MACE-MPA-0 (machine-learned potential) run on Bi1 In2 O8 Ru1 (space group Cmmm), Vac_O[0] center (next to 1 Bi, 1 In and 1 Ru), relative to the pure elements, supercell of 24 atoms finished: defect formation enthalpy ΔH_f = 1.75 eV
HISS run on Mg2ZnSi (space group Amm2), (010) surface, 11.7 Å film finished: WF = 4.01 eV
hybrid DFT (HSE06) run on CuAl2-type iron digermanide finished: electronic density of states near the Fermi level (within about 0.4 eV) = 0.259 states/eV per atom, spin polarization P close to the Fermi level = 22.78 %, maximum spin magnetic moment on a single atom = 2.687 μB; vs experiment: ordered moment 1 μB (for Fe, 4.2 K, approximate)
r²SCAN+D3(BJ) run on Ag2 S1 Sn1 Te2 (space group Cmc2_1) (remark: doubtful: the gap is so narrow that the bands may be inverted) finished: conduction-band effective mass = 0.07 m₀
DFT (r2SCAN) run on ScVO3 (space group Pnma), neutral F interstitial, 40-atom cell, from the pure elements finished: defect formation enthalpy ΔH_f = -1.56 eV
r²SCAN+D3(BJ)-ATM run on Mg1 O7 Zn6 (space group Cm), Vac_O[0] center (site 7 of 7), relative to the pure elements, supercell of 28 atoms finished: defect formation enthalpy ΔH_f = 5.16 eV
hybrid DFT (HSE06) run on Ag3 Zr4 (space group I4/mmm) finished: calculated bandgap = 0.00 eV
DFT-PBEsol run on Na (elemental sodium) (space group Im-3m), (111) surface, film thickness 14.5 Å finished: γ_surf = 0.28 J/m²; vs experiment: Na (bcc, Im-3m): mean surface energy 0.273 J/m² (polycrystal, ultrasonic measurement)
hybrid DFT (HSE06) run on Cl2 H4 O2 V1 (space group C2/m), S_Cl center, 1 of 10 replaced (remark: not the ground state; doubtful: it relaxed to a cell whose proportions differ from the given one's by over 8%) finished: calculated maximum bandgap in the neighbourhood of the Fermi energy = 1.676 eV, calculated highest occupied to lowest unoccupied eigenvalue gap = 1.676 eV, net spin magnetic moment per cell = 14 μB, maximum spin magnetic moment on a single atom = 2.430 μB
hybrid DFT (HSE06) run on MnAu8Cu2 (space group C2/m), (001) surface, 12.1 Å film finished: calculated bandgap = 0.00 eV
DFT-PBEsol run on BaCa2Mg9 (space group C2/m), Sn substituting for Mg (site 2 of 3), 1 in 27 finished: substitution energy = -0.91 eV
DFT (r2SCAN) run on Ir14PtAl3 (space group Pm), far pair finished: electronic density of states near the Fermi level (within about 0.4 eV) = 0.815 states/eV per atom, energy of the pair relative to the two isolated defects = 0.122 eV